Formula & Symmetry & Case & Functional & Remark & Electron effective mass [m_e] \\
\hline
calcite lutetium borate & - & -1% (0001) biaxial strain & r²SCAN+D3(BJ) & - & 0.49 \\
CuTaO3 & R-3c & - & PBEsol & - & 0.57 \\
LiAlSn2As4 & I-4 & P = 3 GPa & GLLB-SC & doubtful & 0.12 \\
ScGaO3 & R32 & - & revPBE & - & 0.44 \\
InGa3Al2N6 & Cm & uniaxially strained by +2% along [100] & PBEsol & - & 0.18 \\
Ga4HfO8 & C2/m & - & PBEsol & - & 0.31 \\
Pb2CdS3 & P-3m1 & - & PBE & doubtful & 0.19 \\
Pb2BiTaO6 & Amm2 & -2.25% (001) biaxial strain & PBE & - & 0.52 \\